First-principles data

Q: What does GFN1-xTB (tight binding) give for Ga5PAs4 (I-4m2)?
A: The incompressibility is 58 GPa.

Task: estimate the GGA-PBEsol result for Hf2VAu (P4/mmm, #123).
Answer: incompressibility 149 GPa

Task: estimate the MACE-MPA-0 (machine-learned potential) result for Nb4InZnC2 (P-6m2, #187).
Answer: incompressibility 154 GPa

Q: What does HSE06+D3(BJ) give for HfSnSe2Te2 (C2/m)?
A: The incompressibility is 37 GPa.

Q: What does r²SCAN give for BaYAgSTe2 (Cmcm, #63)?
A: The incompressibility is 45 GPa.

Task: estimate the LDA result for LuRhH6 (R-3m, #166).
Answer: incompressibility 97 GPa

Task: estimate the GGA-PBEsol result for BeMgSi2As4 (I-42m, #121).
Answer: incompressibility 72 GPa

Q: What does SevenNet-0 (machine-learned potential) give for LaRh2AsP (I4mm, #107) (remark: doubtful: it relaxed to a cell whose proportions differ from the given one's by over 8%)?
A: The incompressibility is 106 GPa.

Task: estimate the GGA-PBEsol result for InGa5P3As3 (P3m1, #156).
Answer: incompressibility 72 GPa

Task: estimate the LDA result for Sc3GaO (Pm-3m, #221).
Answer: incompressibility 124 GPa

Task: estimate the GGA-PBEsol result for PbGeTeO6 (P312).
Answer: incompressibility 110 GPa

Task: estimate the PET-OMat-S (machine-learned potential) result for Ti4WCu3 (P4/mmm, #123).
Answer: incompressibility 130 GPa

Q: What does GGA-PBEsol give for Be4IrGa (F-43m, #216)?
A: The incompressibility is 190 GPa.

Q: What does r²SCAN give for Ti3FeRh2 (P4/mmm, #123)?
A: The incompressibility is 204 GPa.

Q: What does r²SCAN give for YCuTe2O8 (P-1, #2)?
A: The incompressibility is 93 GPa.

Q: What does GGA-PBEsol give for GePb2Si2C4Sn (P1)?
A: The incompressibility is 121 GPa.

Task: estimate the PBEsol0 result for KIrS2 (P-3m1, #164).
Answer: incompressibility 84 GPa

Task: estimate the PET-OMAD-S (machine-learned potential) result for MgHgSn2P4 (I-4).
Answer: incompressibility 61 GPa

Q: What does GGA-PBEsol give for AlRhF6 (R-3)?
A: The incompressibility is 51 GPa.

Task: estimate the GGA-PBEsol result for Zn3S2Te (I-4m2).
Answer: incompressibility 67 GPa

Q: What does SevenNet-0 (machine-learned potential) give for SiGe3N4O2 (P1)?
A: The incompressibility is 84 GPa.

Task: estimate the GGA-PBEsol result for V2CuCS2 (P3m1, #156).
Answer: incompressibility 176 GPa

Q: What does r²SCAN give for Hf2MnPd (Fm-3m, #225)?
A: The incompressibility is 170 GPa.

Q: What does PET-OMAD-S (machine-learned potential) give for Li2YAlO4 (I-42m)?
A: The incompressibility is 111 GPa.

Task: estimate the GGA-PBEsol result for CaAg2GeSi (I4mm, #107).
Answer: incompressibility 84 GPa

Task: estimate the GFN1-xTB (tight binding) result for WMo2S2Se4 (Cm).
Answer: incompressibility 52 GPa

Task: estimate the GGA-PBEsol result for Sr2MnPbTe4 (P2/m).
Answer: incompressibility 42 GPa

Task: estimate the r²SCAN result for Cd2Si2Bi3Sb (C2).
Answer: incompressibility 43 GPa

Task: estimate the GGA-PBEsol result for ordered TiPtGe0.5Si0.5 (R3m, #160).
Answer: incompressibility 174 GPa

Task: estimate the r²SCAN result for Zn6Se2Te3S (P1, #1).
Answer: incompressibility 58 GPa

Task: estimate the GGA-PBEsol result for Hf4C2SbTe (P-6m2, #187).
Answer: incompressibility 156 GPa

Q: What does MACE-MPA-0 (machine-learned potential) give for WGa3 (Pmm2, #25)?
A: The incompressibility is 148 GPa.